Relaxed structures from a DFT study of these cases:
- a 2-atom Mn cluster on Ti(0001)
- a single Mn adatom on Ti(0001)
- a 3-atom Mn cluster on Ti(0001)
- a 4-atom Mn cluster on Ti(0001)
- a 5-atom Mn cluster on Ti(0001)
- a 6-atom Mn cluster on Ti(0001)

They can include metastable forms and reference structures, such as a clean host or a free molecule. Learned potentials proposed many of the starting structures, and made any amorphous part.

A slab (Mn5Ti64, net moment 14 μB), relaxed in RPBE with the first 32 atoms held:
69
Lattice="11.8676 0 0 5.9338 10.2777 0 0 0 25.7376" pbc="T T F"
Ti 0 0 2.027
Ti 2.967 0 2.027
Ti 5.934 0 2.027
Ti 8.9 0 2.027
Ti 1.483 2.569 2.027
Ti 4.451 2.569 2.027
Ti 7.418 2.569 2.027
Ti 10.384 2.569 2.027
Ti 2.967 5.139 2.027
Ti 5.934 5.139 2.027
Ti 8.9 5.139 2.027
Ti 11.867 5.139 2.027
Ti 4.451 7.708 2.027
Ti 7.418 7.708 2.027
Ti 10.384 7.708 2.027
Ti 13.351 7.708 2.027
Ti 2.967 1.713 4.37
Ti 5.934 1.713 4.37
Ti 8.9 1.713 4.37
Ti 11.867 1.713 4.37
Ti 4.451 4.282 4.37
Ti 7.418 4.282 4.37
Ti 10.384 4.282 4.37
Ti 13.351 4.282 4.37
Ti 5.934 6.852 4.37
Ti 8.9 6.852 4.37
Ti 11.867 6.852 4.37
Ti 14.835 6.852 4.37
Ti 7.418 9.421 4.37
Ti 10.384 9.421 4.37
Ti 13.351 9.421 4.37
Ti 16.318 9.421 4.37
Ti 7.5 2.519 6.66
Ti 4.438 2.657 6.722
Ti 5.849 5.103 6.721
Ti 8.914 5.235 6.729
Ti 11.801 10.217 6.731
Ti 8.932 0.079 6.823
Ti 10.329 2.506 6.819
Ti 13.242 2.625 6.811
Ti 11.94 5.183 6.797
Ti 13.347 7.629 6.802
Ti 7.486 7.699 6.825
Ti 16.212 7.787 6.818
Ti 8.938 10.231 6.832
Ti 3.029 5.111 6.907
Ti 6.007 10.237 6.904
Ti 10.382 7.702 6.953
Ti 2.924 1.739 8.886
Ti 5.951 1.714 8.878
Ti 7.424 4.27 8.875
Ti 10.404 4.279 8.885
Ti 5.894 6.874 8.87
Ti 13.382 9.402 8.902
Ti 11.812 1.718 9.079
Ti 13.37 4.271 9.095
Ti 11.897 6.835 9.108
Ti 14.847 6.843 9.094
Ti 7.489 9.368 9.116
Ti 16.296 9.488 9.097
Ti 8.784 1.779 9.22
Ti 8.846 6.751 9.191
Ti 10.437 9.512 9.182
Ti 4.565 4.216 9.267
Mn 6.589 3.068 10.683
Mn 4.378 1.949 11.029
Mn 8.925 4.055 11.049
Mn 6.459 5.556 11.013
Mn 6.905 0.555 11.054

A slab (Mn5Ti64, net moment 19.3 μB), relaxed in r2SCAN+rVV10 with the first 32 atoms held:
69
Lattice="11.712 0 0 5.856 10.1429 0 0 0 25.4" pbc="T T F"
Ti 0 0 2
Ti 2.928 0 2
Ti 5.856 0 2
Ti 8.784 0 2
Ti 1.464 2.535 2
Ti 4.392 2.535 2
Ti 7.32 2.535 2
Ti 10.248 2.535 2
Ti 2.928 5.072 2
Ti 5.856 5.072 2
Ti 8.784 5.072 2
Ti 11.712 5.072 2
Ti 4.392 7.607 2
Ti 7.32 7.607 2
Ti 10.248 7.607 2
Ti 13.176 7.607 2
Ti 2.928 1.691 4.313
Ti 5.856 1.691 4.313
Ti 8.784 1.691 4.313
Ti 11.712 1.691 4.313
Ti 4.392 4.226 4.313
Ti 7.32 4.226 4.313
Ti 10.248 4.226 4.313
Ti 13.176 4.226 4.313
Ti 5.856 6.762 4.313
Ti 8.784 6.762 4.313
Ti 11.712 6.762 4.313
Ti 14.64 6.762 4.313
Ti 7.32 9.297 4.313
Ti 10.248 9.297 4.313
Ti 13.176 9.297 4.313
Ti 16.104 9.297 4.313
Ti 2.983 4.984 6.65
Ti 8.729 4.987 6.655
Ti 11.716 5.112 6.733
Ti 10.321 7.574 6.685
Ti 13.097 7.582 6.683
Ti 4.481 7.72 6.692
Ti 7.235 7.716 6.697
Ti 5.858 0.009 6.754
Ti 10.258 2.558 6.793
Ti 13.165 2.554 6.793
Ti 5.855 5.174 6.839
Ti 8.776 10.106 6.785
Ti 14.644 10.102 6.788
Ti 11.707 0.138 6.876
Ti 4.444 2.514 6.854
Ti 7.265 2.516 6.855
Ti 8.675 6.765 8.643
Ti 14.745 6.766 8.629
Ti 10.201 4.382 8.94
Ti 13.228 4.38 8.933
Ti 10.211 9.183 8.949
Ti 2.909 1.69 9.006
Ti 8.803 1.69 9.004
Ti 4.41 4.236 9.034
Ti 7.304 4.24 9.037
Ti 13.212 9.184 8.961
Ti 7.296 9.317 9.035
Ti 16.118 9.31 9.04
Ti 5.854 1.499 9.131
Ti 11.711 1.928 9.113
Ti 5.849 6.797 9.092
Ti 11.713 6.801 9.341
Mn 9.636 6.74 10.936
Mn 13.819 6.802 10.925
Mn 11.725 4.606 11.102
Mn 11.7 8.965 11.101
Mn 11.753 6.793 12.59

A slab (Mn5Ti64, net moment 17.6 μB), relaxed in RPBE with the first 32 atoms held:
69
Lattice="11.8676 0 0 5.9338 10.2777 0 0 0 25.7376" pbc="T T F"
Ti 0 0 2.027
Ti 2.967 0 2.027
Ti 5.934 0 2.027
Ti 8.9 0 2.027
Ti 1.483 2.569 2.027
Ti 4.451 2.569 2.027
Ti 7.418 2.569 2.027
Ti 10.384 2.569 2.027
Ti 2.967 5.139 2.027
Ti 5.934 5.139 2.027
Ti 8.9 5.139 2.027
Ti 11.867 5.139 2.027
Ti 4.451 7.708 2.027
Ti 7.418 7.708 2.027
Ti 10.384 7.708 2.027
Ti 13.351 7.708 2.027
Ti 2.967 1.713 4.37
Ti 5.934 1.713 4.37
Ti 8.9 1.713 4.37
Ti 11.867 1.713 4.37
Ti 4.451 4.282 4.37
Ti 7.418 4.282 4.37
Ti 10.384 4.282 4.37
Ti 13.351 4.282 4.37
Ti 5.934 6.852 4.37
Ti 8.9 6.852 4.37
Ti 11.867 6.852 4.37
Ti 14.835 6.852 4.37
Ti 7.418 9.421 4.37
Ti 10.384 9.421 4.37
Ti 13.351 9.421 4.37
Ti 16.318 9.421 4.37
Ti 8.862 5.047 6.731
Ti 3.008 5.05 6.73
Ti 10.454 7.691 6.723
Ti 13.283 7.688 6.723
Ti 5.933 0.008 6.786
Ti 10.414 2.582 6.834
Ti 13.323 2.576 6.831
Ti 11.863 5.172 6.763
Ti 4.53 7.801 6.751
Ti 7.338 7.8 6.752
Ti 8.889 10.232 6.842
Ti 14.847 10.231 6.843
Ti 11.865 0.108 6.905
Ti 4.502 2.544 6.902
Ti 7.363 2.544 6.901
Ti 5.935 5.216 6.886
Ti 8.815 6.852 8.756
Ti 14.922 6.854 8.757
Ti 2.945 1.72 9.045
Ti 8.922 1.721 9.043
Ti 10.363 4.407 9.03
Ti 13.371 4.402 9.016
Ti 10.376 9.32 9.039
Ti 13.359 9.322 9.04
Ti 11.868 1.886 9.149
Ti 4.46 4.296 9.082
Ti 7.409 4.298 9.082
Ti 5.934 6.886 9.109
Ti 7.394 9.419 9.088
Ti 16.338 9.416 9.091
Ti 5.933 1.534 9.162
Ti 11.87 6.874 9.314
Mn 9.867 6.891 10.97
Mn 13.875 6.916 10.97
Mn 11.866 9.002 11.12
Mn 11.882 4.822 11.165
Mn 11.871 6.949 12.564

A slab (Mn6Ti64, net moment 22.3 μB), relaxed in PBEsol with the first 32 atoms held:
70
Lattice="11.6044 0 0 5.8022 10.0497 0 0 0 25.1666" pbc="T T F"
Ti 0 0 1.982
Ti 2.901 0 1.982
Ti 5.802 0 1.982
Ti 8.703 0 1.982
Ti 1.45 2.512 1.982
Ti 4.352 2.512 1.982
Ti 7.253 2.512 1.982
Ti 10.154 2.512 1.982
Ti 2.901 5.025 1.982
Ti 5.802 5.025 1.982
Ti 8.703 5.025 1.982
Ti 11.604 5.025 1.982
Ti 4.352 7.537 1.982
Ti 7.253 7.537 1.982
Ti 10.154 7.537 1.982
Ti 13.055 7.537 1.982
Ti 2.901 1.675 4.273
Ti 5.802 1.675 4.273
Ti 8.703 1.675 4.273
Ti 11.604 1.675 4.273
Ti 4.352 4.187 4.273
Ti 7.253 4.187 4.273
Ti 10.154 4.187 4.273
Ti 13.055 4.187 4.273
Ti 5.802 6.7 4.273
Ti 8.703 6.7 4.273
Ti 11.604 6.7 4.273
Ti 14.506 6.7 4.273
Ti 7.253 9.212 4.273
Ti 10.154 9.212 4.273
Ti 13.055 9.212 4.273
Ti 15.956 9.212 4.273
Ti 2.888 0.031 6.517
Ti 11.62 0.045 6.53
Ti 8.652 5.018 6.529
Ti 7.227 7.511 6.517
Ti 10.187 7.529 6.518
Ti 11.63 10.008 6.529
Ti 4.288 2.544 6.612
Ti 11.661 5.061 6.614
Ti 4.352 7.466 6.614
Ti 8.541 0.063 6.703
Ti 10.177 2.343 6.703
Ti 7.383 2.619 6.701
Ti 14.499 5.019 6.746
Ti 12.97 2.521 6.772
Ti 5.833 4.952 6.773
Ti 13.103 7.603 6.773
Ti 5.827 1.716 8.663
Ti 10.173 4.148 8.664
Ti 8.769 6.673 8.705
Ti 7.195 9.168 8.705
Ti 15.904 9.211 8.665
Ti 10.138 9.284 8.707
Ti 2.966 1.666 8.916
Ti 4.353 4.118 8.921
Ti 12.988 4.218 8.924
Ti 11.559 6.651 8.917
Ti 14.561 6.732 8.92
Ti 5.78 6.763 8.918
Ti 11.629 1.466 9
Ti 8.7 1.674 8.998
Ti 7.416 4.313 9
Ti 12.858 9.293 9.001
Mn 4.838 0.697 10.431
Mn 9.783 5.524 10.429
Mn 5.694 8.876 10.43
Mn 7.621 7.316 10.742
Mn 10.175 7.976 10.747
Mn 8.324 9.856 10.743

A slab (Mn6Ti64, net moment 15.7 μB), relaxed in PBEsol with the first 32 atoms held:
70
Lattice="11.6044 0 0 5.8022 10.0497 0 0 0 25.1666" pbc="T T F"
Ti 0 0 1.982
Ti 2.901 0 1.982
Ti 5.802 0 1.982
Ti 8.703 0 1.982
Ti 1.45 2.512 1.982
Ti 4.352 2.512 1.982
Ti 7.253 2.512 1.982
Ti 10.154 2.512 1.982
Ti 2.901 5.025 1.982
Ti 5.802 5.025 1.982
Ti 8.703 5.025 1.982
Ti 11.604 5.025 1.982
Ti 4.352 7.537 1.982
Ti 7.253 7.537 1.982
Ti 10.154 7.537 1.982
Ti 13.055 7.537 1.982
Ti 2.901 1.675 4.273
Ti 5.802 1.675 4.273
Ti 8.703 1.675 4.273
Ti 11.604 1.675 4.273
Ti 4.352 4.187 4.273
Ti 7.253 4.187 4.273
Ti 10.154 4.187 4.273
Ti 13.055 4.187 4.273
Ti 5.802 6.7 4.273
Ti 8.703 6.7 4.273
Ti 11.604 6.7 4.273
Ti 14.506 6.7 4.273
Ti 7.253 9.212 4.273
Ti 10.154 9.212 4.273
Ti 13.055 9.212 4.273
Ti 15.956 9.212 4.273
Ti 7.216 2.441 6.493
Ti 8.796 5.021 6.465
Ti 5.73 5.098 6.543
Ti 7.182 7.499 6.53
Ti 10.155 7.61 6.523
Ti 4.306 2.551 6.626
Ti 3.037 0.014 6.703
Ti 8.66 0.03 6.724
Ti 11.509 0.069 6.669
Ti 10.052 2.551 6.688
Ti 11.592 4.909 6.668
Ti 14.461 5.012 6.737
Ti 4.415 7.536 6.736
Ti 13.23 7.553 6.672
Ti 11.64 9.863 6.675
Ti 1.452 2.441 6.766
Ti 5.762 1.55 8.643
Ti 7.298 4.163 8.568
Ti 8.755 6.715 8.594
Ti 11.665 6.698 8.652
Ti 7.239 9.252 8.674
Ti 2.978 1.647 8.926
Ti 11.476 1.75 8.907
Ti 4.508 4.155 8.91
Ti 13.048 4.176 8.916
Ti 14.631 6.643 8.95
Ti 15.939 9.2 8.889
Ti 8.592 1.753 8.961
Ti 10.074 4.259 9.035
Ti 5.961 6.654 9.027
Ti 13.08 9.136 8.956
Ti 10.1 9.054 9.052
Mn 8.009 5.467 10.513
Mn 6.411 2.779 10.562
Mn 10.198 6.564 10.637
Mn 7.909 7.91 10.618
Mn 8.61 3.387 10.67
Mn 5.888 4.943 10.703

A slab (Mn6Ti64, net moment 21.7 μB), relaxed in PBEsol with the first 32 atoms held:
70
Lattice="11.6044 0 0 5.8022 10.0497 0 0 0 25.1666" pbc="T T F"
Ti 0 0 1.982
Ti 2.901 0 1.982
Ti 5.802 0 1.982
Ti 8.703 0 1.982
Ti 1.45 2.512 1.982
Ti 4.352 2.512 1.982
Ti 7.253 2.512 1.982
Ti 10.154 2.512 1.982
Ti 2.901 5.025 1.982
Ti 5.802 5.025 1.982
Ti 8.703 5.025 1.982
Ti 11.604 5.025 1.982
Ti 4.352 7.537 1.982
Ti 7.253 7.537 1.982
Ti 10.154 7.537 1.982
Ti 13.055 7.537 1.982
Ti 2.901 1.675 4.273
Ti 5.802 1.675 4.273
Ti 8.703 1.675 4.273
Ti 11.604 1.675 4.273
Ti 4.352 4.187 4.273
Ti 7.253 4.187 4.273
Ti 10.154 4.187 4.273
Ti 13.055 4.187 4.273
Ti 5.802 6.7 4.273
Ti 8.703 6.7 4.273
Ti 11.604 6.7 4.273
Ti 14.506 6.7 4.273
Ti 7.253 9.212 4.273
Ti 10.154 9.212 4.273
Ti 13.055 9.212 4.273
Ti 15.956 9.212 4.273
Ti 11.55 0.015 6.521
Ti 10.148 2.612 6.504
Ti 14.521 9.986 6.538
Ti 2.966 0.045 6.609
Ti 1.557 2.527 6.595
Ti 7.169 2.526 6.628
Ti 2.921 4.931 6.635
Ti 7.256 7.437 6.565
Ti 12.943 7.543 6.58
Ti 16.004 7.642 6.574
Ti 5.852 0.014 6.672
Ti 4.415 2.485 6.709
Ti 8.714 5.015 6.738
Ti 5.73 5.066 6.705
Ti 11.662 4.985 6.773
Ti 10.071 7.509 6.798
Ti 11.625 1.774 8.629
Ti 14.483 6.68 8.613
Ti 8.721 1.7 8.674
Ti 7.284 9.156 8.662
Ti 13.194 9.139 8.837
Ti 2.896 1.632 8.874
Ti 5.88 1.586 8.932
Ti 4.337 4.141 8.895
Ti 10.136 4.145 8.906
Ti 7.213 4.172 8.869
Ti 8.51 6.699 8.946
Ti 11.652 6.702 8.897
Ti 5.672 6.789 8.902
Ti 10.177 9.241 8.891
Ti 13.099 4.135 8.962
Ti 16.093 9.419 9.152
Mn 0.892 0.547 10.529
Mn 10.223 1.76 10.476
Mn 15.038 7.755 10.624
Mn 6.195 8.169 10.609
Mn 8.312 0.23 10.688
Mn 16.286 9.727 11.68

A slab (Mn6Ti64, net moment 31.5 μB), relaxed in r2SCAN+rVV10 with the first 32 atoms held:
70
Lattice="11.712 0 0 5.856 10.1429 0 0 0 25.4" pbc="T T F"
Ti 0 0 2
Ti 2.928 0 2
Ti 5.856 0 2
Ti 8.784 0 2
Ti 1.464 2.535 2
Ti 4.392 2.535 2
Ti 7.32 2.535 2
Ti 10.248 2.535 2
Ti 2.928 5.072 2
Ti 5.856 5.072 2
Ti 8.784 5.072 2
Ti 11.712 5.072 2
Ti 4.392 7.607 2
Ti 7.32 7.607 2
Ti 10.248 7.607 2
Ti 13.176 7.607 2
Ti 2.928 1.691 4.313
Ti 5.856 1.691 4.313
Ti 8.784 1.691 4.313
Ti 11.712 1.691 4.313
Ti 4.392 4.226 4.313
Ti 7.32 4.226 4.313
Ti 10.248 4.226 4.313
Ti 13.176 4.226 4.313
Ti 5.856 6.762 4.313
Ti 8.784 6.762 4.313
Ti 11.712 6.762 4.313
Ti 14.64 6.762 4.313
Ti 7.32 9.297 4.313
Ti 10.248 9.297 4.313
Ti 13.176 9.297 4.313
Ti 16.104 9.297 4.313
Ti 5.817 0 6.692
Ti 4.351 2.585 6.727
Ti 8.798 5.119 6.692
Ti 11.786 5.086 6.721
Ti 4.368 7.535 6.716
Ti 7.342 7.586 6.694
Ti 10.265 7.633 6.687
Ti 5.896 10.107 6.692
Ti 8.746 10.14 6.691
Ti 8.598 0.081 6.771
Ti 10.275 2.33 6.773
Ti 13.101 2.526 6.846
Ti 7.486 2.662 6.78
Ti 5.912 5.015 6.841
Ti 14.636 5.072 6.848
Ti 13.201 7.689 6.845
Ti 10.318 4.061 8.749
Ti 15.93 9.317 8.742
Ti 5.971 1.837 8.766
Ti 8.884 6.766 8.948
Ti 10.202 9.385 8.93
Ti 3.023 1.68 8.994
Ti 11.653 6.684 8.992
Ti 5.817 6.853 8.983
Ti 7.277 9.212 8.956
Ti 11.753 1.489 9.113
Ti 8.79 1.687 9.126
Ti 13.171 4.187 9.061
Ti 4.427 4.251 9.051
Ti 7.473 4.368 9.113
Ti 14.604 6.787 9.056
Ti 12.979 9.361 9.116
Mn 5.203 0.66 10.917
Mn 9.688 5.281 10.911
Mn 5.578 9.254 10.911
Mn 7.599 7.325 11.106
Mn 10.322 8.003 11.107
Mn 8.398 10.024 11.111

A slab (Mn6Ti64, net moment 28.9 μB), relaxed in RPBE with the first 32 atoms held:
70
Lattice="11.8676 0 0 5.9338 10.2777 0 0 0 25.7376" pbc="T T F"
Ti 0 0 2.027
Ti 2.967 0 2.027
Ti 5.934 0 2.027
Ti 8.9 0 2.027
Ti 1.483 2.569 2.027
Ti 4.451 2.569 2.027
Ti 7.418 2.569 2.027
Ti 10.384 2.569 2.027
Ti 2.967 5.139 2.027
Ti 5.934 5.139 2.027
Ti 8.9 5.139 2.027
Ti 11.867 5.139 2.027
Ti 4.451 7.708 2.027
Ti 7.418 7.708 2.027
Ti 10.384 7.708 2.027
Ti 13.351 7.708 2.027
Ti 2.967 1.713 4.37
Ti 5.934 1.713 4.37
Ti 8.9 1.713 4.37
Ti 11.867 1.713 4.37
Ti 4.451 4.282 4.37
Ti 7.418 4.282 4.37
Ti 10.384 4.282 4.37
Ti 13.351 4.282 4.37
Ti 5.934 6.852 4.37
Ti 8.9 6.852 4.37
Ti 11.867 6.852 4.37
Ti 14.835 6.852 4.37
Ti 7.418 9.421 4.37
Ti 10.384 9.421 4.37
Ti 13.351 9.421 4.37
Ti 16.318 9.421 4.37
Ti 2.953 0.02 6.711
Ti 8.89 5.164 6.72
Ti 7.41 7.687 6.709
Ti 10.408 7.713 6.71
Ti 5.96 10.274 6.72
Ti 11.852 10.255 6.72
Ti 8.723 0.068 6.837
Ti 10.415 2.382 6.837
Ti 4.397 2.617 6.787
Ti 7.564 2.69 6.837
Ti 11.933 5.16 6.786
Ti 4.435 7.64 6.787
Ti 13.29 2.55 6.912
Ti 2.967 5.141 6.885
Ti 5.982 5.094 6.912
Ti 13.367 7.771 6.912
Ti 6.01 1.809 8.852
Ti 10.429 4.169 8.853
Ti 16.198 9.44 8.853
Ti 8.966 6.854 8.973
Ti 7.388 9.363 8.973
Ti 10.349 9.475 8.975
Ti 3.061 1.684 9.116
Ti 4.47 4.273 9.104
Ti 13.332 4.271 9.102
Ti 11.795 6.785 9.114
Ti 5.912 6.947 9.115
Ti 14.835 6.875 9.105
Ti 11.903 1.504 9.173
Ti 8.9 1.713 9.178
Ti 7.581 4.417 9.174
Ti 13.153 9.496 9.171
Mn 5.151 0.665 10.89
Mn 9.869 5.484 10.886
Mn 5.749 9.262 10.888
Mn 7.752 7.483 11.107
Mn 10.408 8.104 11.108
Mn 8.543 10.096 11.11

A slab (Mn6Ti64, net moment 31.1 μB), relaxed in r2SCAN+rVV10 with the first 32 atoms held:
70
Lattice="11.712 0 0 5.856 10.1429 0 0 0 25.4" pbc="T T F"
Ti 0 0 2
Ti 2.928 0 2
Ti 5.856 0 2
Ti 8.784 0 2
Ti 1.464 2.535 2
Ti 4.392 2.535 2
Ti 7.32 2.535 2
Ti 10.248 2.535 2
Ti 2.928 5.072 2
Ti 5.856 5.072 2
Ti 8.784 5.072 2
Ti 11.712 5.072 2
Ti 4.392 7.607 2
Ti 7.32 7.607 2
Ti 10.248 7.607 2
Ti 13.176 7.607 2
Ti 2.928 1.691 4.313
Ti 5.856 1.691 4.313
Ti 8.784 1.691 4.313
Ti 11.712 1.691 4.313
Ti 4.392 4.226 4.313
Ti 7.32 4.226 4.313
Ti 10.248 4.226 4.313
Ti 13.176 4.226 4.313
Ti 5.856 6.762 4.313
Ti 8.784 6.762 4.313
Ti 11.712 6.762 4.313
Ti 14.64 6.762 4.313
Ti 7.32 9.297 4.313
Ti 10.248 9.297 4.313
Ti 13.176 9.297 4.313
Ti 16.104 9.297 4.313
Ti 8.715 0.016 6.686
Ti 11.748 0.068 6.713
Ti 4.375 2.533 6.734
Ti 10.237 2.473 6.657
Ti 7.403 2.562 6.738
Ti 8.658 5.152 6.733
Ti 11.839 5.157 6.742
Ti 4.4 7.546 6.653
Ti 8.785 10.122 6.745
Ti 13.079 2.578 6.767
Ti 5.856 4.948 6.816
Ti 2.959 4.983 6.821
Ti 13.202 7.642 6.759
Ti 7.312 7.656 6.753
Ti 11.697 10.087 6.75
Ti 10.242 7.556 6.892
Ti 10.26 4.337 8.684
Ti 2.86 1.704 8.902
Ti 5.901 1.689 8.874
Ti 5.868 6.698 8.887
Ti 14.662 6.735 8.918
Ti 16.099 9.19 8.853
Ti 8.864 1.625 9.024
Ti 7.285 9.346 9.009
Ti 13.162 9.346 9.03
Ti 11.635 1.767 9.111
Ti 7.428 4.116 9.101
Ti 4.412 4.151 9.054
Ti 13.153 4.198 9.091
Ti 8.699 6.779 9.086
Ti 11.787 6.822 9.08
Ti 10.209 9.372 9.069
Mn 9.857 3.197 10.922
Mn 5.824 8.365 11.047
Mn 10.298 0.5 11.097
Mn 1.39 0.824 11.131
Mn 7.463 1.006 11.123
Mn 14.652 8.46 11.066

A slab (Mn6Ti64, net moment 30.2 μB), relaxed in RPBE with the first 32 atoms held:
70
Lattice="11.8676 0 0 5.9338 10.2777 0 0 0 25.7376" pbc="T T F"
Ti 0 0 2.027
Ti 2.967 0 2.027
Ti 5.934 0 2.027
Ti 8.9 0 2.027
Ti 1.483 2.569 2.027
Ti 4.451 2.569 2.027
Ti 7.418 2.569 2.027
Ti 10.384 2.569 2.027
Ti 2.967 5.139 2.027
Ti 5.934 5.139 2.027
Ti 8.9 5.139 2.027
Ti 11.867 5.139 2.027
Ti 4.451 7.708 2.027
Ti 7.418 7.708 2.027
Ti 10.384 7.708 2.027
Ti 13.351 7.708 2.027
Ti 2.967 1.713 4.37
Ti 5.934 1.713 4.37
Ti 8.9 1.713 4.37
Ti 11.867 1.713 4.37
Ti 4.451 4.282 4.37
Ti 7.418 4.282 4.37
Ti 10.384 4.282 4.37
Ti 13.351 4.282 4.37
Ti 5.934 6.852 4.37
Ti 8.9 6.852 4.37
Ti 11.867 6.852 4.37
Ti 14.835 6.852 4.37
Ti 7.418 9.421 4.37
Ti 10.384 9.421 4.37
Ti 13.351 9.421 4.37
Ti 16.318 9.421 4.37
Ti 8.841 0.005 6.712
Ti 11.861 0.015 6.706
Ti 10.393 2.521 6.75
Ti 4.456 7.649 6.725
Ti 7.385 7.714 6.731
Ti 8.89 10.205 6.735
Ti 4.577 2.642 6.789
Ti 7.442 2.569 6.845
Ti 13.271 2.607 6.77
Ti 8.907 5.119 6.837
Ti 5.973 5.162 6.843
Ti 13.354 7.703 6.824
Ti 5.834 0.057 6.876
Ti 2.977 5.04 6.87
Ti 11.912 5.167 6.862
Ti 10.425 7.758 6.874
Ti 3.051 1.772 8.814
Ti 16.21 9.361 8.949
Ti 10.428 4.203 9.006
Ti 14.835 6.825 9.012
Ti 8.867 6.883 8.997
Ti 7.405 9.449 9.035
Ti 13.301 9.431 8.999
Ti 5.98 1.733 9.135
Ti 8.949 1.683 9.062
Ti 11.976 1.682 9.145
Ti 13.35 4.228 9.142
Ti 4.511 4.331 9.11
Ti 7.464 4.285 9.118
Ti 5.963 6.884 9.082
Ti 11.86 6.861 9.078
Ti 10.259 9.489 9.167
Mn 2.227 0.774 10.923
Mn 10.407 2.389 11.141
Mn 4.527 7.741 11.098
Mn 7.366 7.939 11.133
Mn 17.544 10.143 11.058
Mn 14.86 10.259 11.08
